DFT-PBE gives Sn on the Hf site (site 1 of 2) in ordered Hf0.5Zr0.5N in P4/nmm (x_Sn = 25%) a density of states within about 0.4 eV of the Fermi energy of 0.276 states/eV per atom.
PBE+rVV10L predicts that Ta substituting for Mo in NbMoAl10 in R-3 (1 in 4) has a density of states within about 0.4 eV of the Fermi energy of 0.244 states/eV per atom.
DFT (r2SCAN) predicts that a neutral Ni antisite on the S site in beta-nickel sulphide (simulation box of 30 atoms) has a density of states within about 0.4 eV of the Fermi energy of 0.542 states/eV per atom.
DFT-PBEsol predicts that a neutral missing Ru atom in RuRhGa2 in Fm-3m (simulation box of 32 atoms) has a density of states within about 0.4 eV of the Fermi energy of 0.349 states/eV per atom.
DFT (LDA) predicts that ordered Sn0.5Si1.5Ge3Pb in Cm has a density of states within about 0.4 eV of the Fermi energy of 0.068 states/eV per atom and a mixing enthalpy with respect to Cm SnSiGe2 and Cm PbSiGe2 of 2.904 meV/atom.
DFT-PBE gives a neutral missing Si atom (site 3 of 5) in ordered Sn0.25Si1.25Ge0.5C in P3m1 (simulation box of 36 atoms) a density of states within about 0.4 eV of the Fermi energy of 0.118 states/eV per atom.
MS2 gives a neutral missing Ge atom (site 6 of 6) in Ge3C in P3m1 (simulation box of 32 atoms) (remark: doubtful: a label or description may not fit the structure that was computed) a density of states within about 0.4 eV of the Fermi energy of 0.169 states/eV per atom.
DFT-PBE gives Zr substituting for Ti (site 1 of 2) in Ti3TaSi8 in Cm (1 in 6) a density of states within about 0.4 eV of the Fermi energy of 0.338 states/eV per atom.
DFT-PBEsol gives Sn2Si4C3Ge3 in Pmm2 a density of states within about 0.4 eV of the Fermi energy of 0.065 states/eV per atom.
DFT-PBEsol predicts that a neutral In antisite on the Ag site (site 2 of 4) in AuAg9In2 in P4/mmm (simulation box of 24 atoms) (remark: doubtful) has a density of states within about 0.4 eV of the Fermi energy of 0.284 states/eV per atom.
DFT (r2SCAN) gives TiPdPt2Si3Ge in Pm a density of states within about 0.4 eV of the Fermi energy of 0.425 states/eV per atom.
DFT-PBEsol gives In3AsSb2 in P-3m1 a density of states within about 0.4 eV of the Fermi energy of 0.481 states/eV per atom.